{"compound": "B20 OsSi(001)", "system": "11.9-Å-thick slab", "method": "DFT-r2SCAN", "calculated Eg [eV]": 0.00, "expt.": "bulk OsSi (cubic, P213): band gap 0.34 eV"}
{"compound": "ScInAl2N4", "space_group": "P3m1", "system": "(11-20) surface, 5.0 Å film", "method": "DFT (LDA)", "calculated Eg [eV]": 1.16}